DFT results

## homogeneous gas reaction ScBr₃ + GeH₂ → Sc(GeH₂Br)Br₂ (bond insertion)
collision theory for hard spheres 5 Å across results
remark: not checked against measurements; no saddle was found, and the real rate may be far lower; may be far slower at low pressure
log10 k_∞ at 100 °C (upper limit, k_∞ in cm³ molecule⁻¹ s⁻¹): -9.5
log10 k_∞ at 200 °C (upper limit, k_∞ in cm³ molecule⁻¹ s⁻¹): -9.5
log10 k_∞ at 300 °C (upper limit, k_∞ in cm³ molecule⁻¹ s⁻¹): -9.4
log10 k_∞ at 400 °C (upper limit, k_∞ in cm³ molecule⁻¹ s⁻¹): -9.4

## metathesis reaction TaH₂I₃ + BH₃ → TaH₃I₂ + BH₂I in the gas phase
collision-limit rate theory on PBE0-D3(BJ)//ωB97X-D3(BJ) results
remark: not checked against measurements; no saddle was found, and the real rate may be far lower; the pair may be trapped as a complex
log10 k_∞ at 100 °C (upper limit, k_∞ in cm³ molecule⁻¹ s⁻¹): -18.9
log10 k_∞ at 200 °C (upper limit, k_∞ in cm³ molecule⁻¹ s⁻¹): -16.5
log10 k_∞ at 300 °C (upper limit, k_∞ in cm³ molecule⁻¹ s⁻¹): -14.8
log10 k_∞ at 400 °C (upper limit, k_∞ in cm³ molecule⁻¹ s⁻¹): -13.6